| Compound | Case | Functional | Remark | Gallium-71 quadrupolar coupling C_Q [MHz] | η (EFG) |
|---|---|---|---|---|---|
| amorphous InGaO_x (In/Ga = 1/5) | Ga atom (bonded to 5 O; 3.30 Å from the defect) at an O vacancy holding one H (charge -1; as H on metal; the missing O was bonded to 3 Ga; nearest metals Ga at 1.8 Å, Ga at 1.8 Å, Ga at 2.0 Å, Ga at 3.3 Å and Ga at 3.6 Å) | r²SCAN | such values missed their lab check; a learned potential made the glass; metals trap two of the electrons, and in HSE06 such forms are almost never as stable as charge +1 | 7.7 | 0.64 |